Within r²SCAN+rVV10 with HSE06 band edges, P6/mmm YSi2(10-11) on Pmc21 AlGaN2(010) [wurtzite (10-10)] (remark: this method failed a lab check: a barrier's change between two metals on one substrate) is found to have a φBn of 2.02 eV and a φBp of 2.37 eV.